Calculated properties

According to r2SCAN+rVV10, a sheet of HfZrNbTe6 in Cm (2 layers) has a cleaving energy of 0.37 J/m².
According to r2SCAN+rVV10, a 2D sheet of MnFeP2Te6 in R3, No. 146 (1L) (remark: doubtful: it includes the strain energy of another functional's geometry) has a cleaving energy of 0.22 J/m².
According to PBE+D3(BJ), a 2D sheet of 3R-MoS2 in R3m, No. 160 (2 layers thick) has a cleaving energy of 0.55 J/m².
According to PBE+D3(BJ), a sheet of Sn2S3Se in C2/m (2 layers) has a cleaving energy of 0.35 J/m².